crystal, system, functional, remark, ¹¹⁵In quadrupolar coupling constant C_Q [MHz], quadrupolar asymmetry
a-InGaZnO4 obtained at a quenching rate of 270 K ps⁻¹, "In atom (with a share of the trapped electrons; neighbours O at 2.19 and 2.21 Å; nearest metal Zn at 3.09 Å; 3.0 Å from the defect) at interstitial H (charge -1; as a hydroxyl; nearest metals Ga at 2.6 Å, Zn at 2.6 Å, Ga at 2.7 Å, Zn at 2.7 Å and In at 3.0 Å)", HSE06 on r2SCAN geometries, "such values missed their lab check, which had only other elements; a learned potential made the glass; it may ionize in a larger cell; metals trap two of the electrons, and in HSE06 such forms are almost never as stable as charge +1; includes a lasting rearrangement of the glass; the sign means little, as η is near 1", -362, 0.96